Simulation summary

Compound	Space group	System	Method	Remark	Specific surface energy [J/m^2]
(112̄0)-oriented Cu₂AgRu surface	P3m1	5.3 Å thick film	r2SCAN meta-GGA	doubtful	1.61
BaIrIn2	R3m	(11-20) surface, 9.3 Å film	r2SCAN meta-GGA	-	0.75
La3Pt2Cu4	C2/m	(001) surface, 8.0 Å film	MACE-MPA-0 (machine-learned potential)	-	0.81
(001)-oriented pseudobrookite TiSc₂O₅ surface	-	15.0 Å thick film	r2SCAN meta-GGA	-	1.21
thortveitite-type Sc2Ge2O7	C2/m	(110) surface, 15.4 Å film	rigid-ion Morse (force field)	-	1.09
(110)-oriented MoW₂Ge₃Si₃ surface	I4mm	6.9 Å thick film	HSE06 hybrid DFT	doubtful: it includes the strain energy of another functional's geometry	2.26
(112̄0)-oriented La₂PAs surface	R3̄m	8.5 Å thick film	PET-OMat-S (machine-learned potential)	-	1.04
CoAsO4	Imma	(110) surface, 6.0 Å film	r2SCAN meta-GGA	-	1.09
(100)-oriented MoTa₃ surface	Pmma	9.2 Å thick film	r2SCAN+SOC	-	2.70
AuSb	Fm-3m	(110) surface, 8.0 Å film	DFT-LDA	doubtful: it includes the strain energy of another functional's geometry	0.82
PtCu2Al	C2/m	(010) surface, 8.3 Å film	SG4	doubtful: it includes the strain energy of another functional's geometry	2.09
PdAg3	P63/mmc	(0001) surface, 11.6 Å film	r2SCAN-L	doubtful: it includes the strain energy of another functional's geometry	0.92